First-principles data

formula; space group; case; functional; remark; average volume per atom [Å^3/atom]
CrAs2; Pnnm; -; DFT (LDA); not the ground state; 16.1
Ag2ScSi2; I4/mmm; -; optPBE-vdW; -; 17.9
FeCo2Sb; I4/mmm; -; DFT-PBEsol; -; 12.6
Al6RhNi3Nb2; I4mm; at 5 GPa; r2SCAN+rVV10; -; 13.2